First-principles data

r²SCAN ΔSCF on r²SCAN+rVV10 geometries predicts that a C atom (in C4H10AlO; bonded to 3 H and C; one of 2 alike) of the adsorbed product of the step AlMe2(OiPr) → AlMe(OiPr)* + Me* on bare Ge(100) in the p(2×2) buckled-dimer reconstruction (at a coverage of 0.78/nm²) (remark: its lab check passed, but had no case like this; the product may have lower forms) has a core-level C 1s binding energy (from the vacuum level of the adsorbate-free surface, calibrated to one measured line) of 289.95 eV.

PBEsol on rescaled r²SCAN geometries predicts that Cl trapped at a vacancy of Ti in TiSi2 (space group Cmcm) (Cl next to 8 Si) (remark: not checked against measurements) has a binding energy of interstitial Cl to the vacancy (positive if they attract, without zero-point energy) of 3.05 eV and a binding energy of interstitial Cl to the vacancy (positive if they attract, with zero-point energy from r2SCAN) of 3.09 eV.

DFT (r2SCAN) predicts that an O atom (bonded to 2 In and 1 Ga; to 3 In and 1 Ga without the defect; 1.81 Å from the defect) at interstitial H (charge -1; as a hydroxyl; nearest metals In at 2.4 Å, In at 2.5 Å, In at 2.5 Å, In at 2.9 Å and Ga at 3.2 Å) in amorphous In-Ga oxide (In:Ga = 2:1) (remark: such values missed their lab check; a learned potential made the glass; it may ionize in a larger cell; metals trap two of the electrons, and in HSE06 such forms are almost never as stable as charge +1; includes a lasting rearrangement of the glass) has a quadrupole coupling C_Q of ¹⁷O of 4.19 MHz and a field-gradient asymmetry η of 0.88.

transition-state theory on r²SCAN+rVV10 gives the reaction O-H* + InMe3 → O-InMe2* + CH4 (first ligand exchange) on hydroxylated wurtzite ZnO(10-10), with 3.0 terminal OH, 3.0 bridging OH and 3.0 H2O per nm² (1.34 nm² cell) (remark: this method missed its lab check on barriers; other bonds change too) a log10 of the rate constant of crossing the barrier in s⁻¹ (from the adsorbed state, 100 °C) of 6.5, a log10 of the rate constant of crossing the barrier in s⁻¹ (from the adsorbed state, 200 °C) of 7.9, a log10 of the rate constant of crossing the barrier in s⁻¹ (from the adsorbed state, 300 °C) of 8.8 and a log10 of the rate constant of crossing the barrier in s⁻¹ (from the adsorbed state, 400 °C) of 9.5.

r²SCAN+rVV10 gives Mg_2/1T-PtSe2 (monolayer) (lowest-lying isomer found, unreacted with the support) (remark: this method missed its lab check) a binding energy per atom against isolated adatoms (positive if bound) of -0.01 eV, an energy to detach one atom as an isolated adatom of -0.01 eV, an energy per atom relative to the bulk metal of 0.83 eV and a binding energy per atom against free atoms (positive if bound) of 0.98 eV.

HSE06 on r²SCAN geometries gives an O atom (bonded to 3 In and 1 Zn; 2.68 Å from the defect) at interstitial H (charge -1; as H on metal; nearest metals In at 1.8 Å, Ga at 1.9 Å, Zn at 2.5 Å, Zn at 3.2 Å and In at 3.3 Å) in amorphous In-Ga-Zn oxide (In:Ga:Zn = 2:1:3) (remark: such values missed their lab check; a learned potential made the glass; usually not the lowest form at this charge; includes a lasting rearrangement of the glass; the sign means little, as η is near 1) a quadrupole coupling C_Q of ¹⁷O of -3.18 MHz.

r²SCAN+rVV10 gives the MeOH adsorbate on a clean InAs(110) surface (undissociated, 0.64 molecules/nm²) a shortest bond from adsorbate O to surface In of 2.34 Å, a largest change in C-O bond length on adsorption of 0.019 Å, a largest change in O-H bond length on adsorption of 0.016 Å and a largest change in C-H bond length on adsorption of -0.005 Å.

r²SCAN+rVV10 gives a Cl atom (in Cl4Ta; bonded to Ta, and to Rh of the surface; one of 3 alike) of the adsorbed product of the step TaCl5 → TaCl4* + Cl* on adsorbate-free Rh(111) (at a coverage of 1.01/nm²) (remark: the product may have lower forms) a bond length Cl-Ta of 2.45 Å, a bond length Cl-Rh (to the surface) of 2.44 Å and a height above the adsorbate-free surface's top heavy atom of 2.5 Å.

BEEF-vdW on rev-vdW-DF2 geometries gives an ordered monolayer of the aminosilane C6H17NSi (O-H* + R-SiMe2(NMe2) → O-SiMe2R* + HNMe2, R = ethyl) on 4H-SiC(0001) with one OH on every top-layer Si atom (remark: not checked against measurements; on the hexagonally stacked one of this polytype's two terraces; a small difference, which magnifies errors) a reaction energy per added molecule (on going from 2.04 to 2.44 per nm², negative if favourable) of 1.8 eV and a reaction energy per added molecule (on going from 2.44 to 3.05 per nm², negative if favourable) of -1.0 eV.

ωB97X-D3(BJ) gives the transition state of the gas-phase protolysis Mo(CH2CHCH2)Cp(CO)2 + HN(CH3)2 → Mo(N(CH3)2)Cp(CO)2 + CH3CHCH2 (reaction path with spin multiplicity 1) a magnitude of the imaginary frequency of 1065 cm-1 and a total Hirshfeld charge on the first reactant's atoms of 0.03 e.

RPBE//r²SCAN+rVV10 gives the etch step (*F)2(*O)2(*OH)GaF → the surface without it + GaF3(g) (GaF3 leaving; once the site has reacted with 3 HF) on bare amorphous InGaZnO4 (1.16 nm² cell) (remark: not checked against measurements; one patch of a glass that a learned potential made; other bonds change too; the products lie above the transition state; the saddle covers only part of the step; the saddle may be that of another motion) an activation barrier (from an intermediate) of 0.64 eV.

r²SCAN+rVV10 on r²SCAN geometries gives one impact of a neutral 75 eV Ar atom on fluorinated m-HfO2(-111) slab with F coverage of 18.3 nm⁻² (incident along the normal, aimed at a point 0.1 Å from the middle of the widest gap between the top atoms, on a line that passes 1.73 Å from F 1.0 Å above the top and 1.85 Å from F 0.3 Å above the top, slab at 0 K, at the moment of the greatest force on the projectile) (remark: not checked against measurements; one trajectory, not a mean) a potential energy (relative to the slab at rest and the projectile far away) of 54.22 eV.